DFT results

Task: estimate the TASK on r2SCAN geometries result for wz-CdSe (P6_3mc) with 1.39% In substitution on the Cd sublattice, 2.4×10²⁰ cm⁻³ (periodic doping, neutral charge state, lattice vectors held at pristine r2SCAN+rVV10 values, SOC off) (remark: not checked against measurements).
Answer: EF − E_CBM of the pure host at equal electron concentration with a homogeneous compensating background charge 0.687 eV

Q: What does LAK on r2SCAN geometries give for substitutionally Mo-doped MgZnO2 (Pmc21, 6.25% of Mg sites, 1.3×10²¹ cm⁻³) (ordered alloy, periodic array of neutral dopants, at the undoped r2SCAN lattice, site symmetry 1, no spin-orbit coupling) (remark: not checked against measurements; another form is close in energy, and other methods may prefer it)?
A: The EF − E_CBM of the pure host at equal electron concentration with a homogeneous compensating background charge is 1.086 eV.

Q: What does TASK on r2SCAN geometries give for substitutionally Cl-doped MgZnO2 (Pmc21, 6.25% of O sites, 2.6×10²¹ cm⁻³) (ordered alloy, periodic array of neutral dopants, site beside 2 Mg and 2 Zn, at the undoped r2SCAN lattice, site symmetry m, no spin-orbit coupling) (remark: not checked against measurements; another form is close in energy, and other methods may prefer it)?
A: The Fermi level position with respect to the conduction band edge (EF − Ec) is 1.463 eV.

Q: What does LAK on r2SCAN geometries give for F-43m BP with [Se_P] = 2.7×10²¹ cm⁻³ (6.25% of P sites) (periodically repeated neutral dopants, lattice constants fixed at the undoped r2SCAN values, no SOC) (remark: not checked against measurements)?
A: The Fermi energy measured from the bottom of the conduction band for rigid filling of the undoped host bands with as many electrons is 0.460 eV and the rigid-band density of states at the Fermi level of the undoped host at the same electron concentration is 9.4e+21 per eV per cm³.

Q: What does LAK on r2SCAN geometries give for α-Ga2O3:F (R-3c) with F_O on 4.17% of O sites, 2.6×10²¹ cm⁻³ (periodically repeated neutral dopants, lattice constants fixed at the undoped r2SCAN values, no SOC) (remark: not checked against measurements)?
A: The Fermi level position with respect to the conduction band edge (EF − Ec) is 1.774 eV.

Task: estimate the DFT (r2SCAN) result for InAlP2:Si (P-4m2, 12.5% of Al sites, [Si] = 1.4×10²¹ cm⁻³) (atomically ordered alloy, neutral dopants on a regular lattice, r2SCAN cell of the dopant-free crystal, SOC off) (remark: not checked against measurements; the Fermi level is uncertain; the sampled k-points may miss some valleys).
Answer: Fermi level position with respect to the conduction band edge (EF − Ec) 0.311 eV

Q: What does TASK on r2SCAN geometries give for F-43m AlP with [Te_P] = 1.5×10²¹ cm⁻³ (6.25% of P sites) (periodically repeated neutral dopants, lattice constants fixed at the undoped r2SCAN values, no SOC) (remark: not checked against measurements)?
A: The EF − E_CBM of the pure host at equal electron concentration with a homogeneous compensating background charge is 0.567 eV.

Q: What does LAK on r2SCAN geometries give for substitutionally Nb-doped MgZnO2 (Pmc21, 6.25% of Mg sites, 1.3×10²¹ cm⁻³) (atomically ordered alloy, neutral dopants on a regular lattice, r2SCAN cell of the dopant-free crystal, SOC off) (remark: not checked against measurements)?
A: The Fermi energy measured from the bottom of the conduction band for rigid filling of the undoped host bands with as many electrons is 1.084 eV and the rigid-band density of states at the Fermi level of the undoped host at the same electron concentration is 2.3e+21 per eV per cm³.

Q: What does TASK on r2SCAN geometries give for SrTiO3 in the cubic Pm-3m structure with 6.25% of the Sr atoms replaced by La (1.0×10²¹ cm⁻³) (periodically repeated neutral dopants, lattice constants fixed at the undoped r2SCAN values, no SOC) (remark: not checked against measurements; forms that distort the whole host were lower)?
A: The EF − E_CBM of the pure host at equal electron concentration with a homogeneous compensating background charge is 0.140 eV.

Q: What does LAK on r2SCAN geometries give for AlP (F-43m) with Se replacing 1.56% of the P atoms (3.8×10²⁰ cm⁻³) (periodically repeated neutral dopants, lattice constants fixed at the undoped r2SCAN values, no SOC) (remark: not checked against measurements)?
A: The EF − E_CBM of the pure host at equal electron concentration with a homogeneous compensating background charge is 0.214 eV.

Task: estimate the HSE06 on r2SCAN geometries result for the P63mc phase of ZnO incorporating 1.2×10²¹ V atoms per cm³ in place of 2.78% of its Zn atoms (periodically repeated neutral dopants, lattice constants fixed at the undoped r2SCAN values, no SOC) (remark: not checked against measurements).
Answer: Fermi level position with respect to the conduction band edge (EF − Ec) 1.174 eV

Q: What does DFT (r2SCAN) give for GaSb (F-43m) with Sn replacing 1.56% of the Ga atoms (2.7×10²⁰ cm⁻³) (periodic doping, neutral charge state, lattice vectors held at pristine r2SCAN+rVV10 values, SOC off) (remark: not checked against measurements; the sampled k-points may miss some valleys)?
A: The Fermi level position with respect to the conduction band edge (EF − Ec) is 0.424 eV.